Calculated properties

At the rev-vdW-DF2 level, Zn(C2H5)2* → Zn(C2H5)* + C2H5* on Rh(111) with 5.0 C2H5/nm² preadsorbed (lateral cell area: 1.01 nm²) (remark: the saddle has no imaginary mode on a rigid slab; getting through the layer probably has a higher barrier; the saddle is mainly another motion than the bond's breaking) shows a length of the breaking Zn-C bond in the transition state of 2.11 Å, a Bader charge on the adsorbate in the transition state (net) of 0.07 e and a zero-point energy correction to the forward activation energy of -0.03 eV.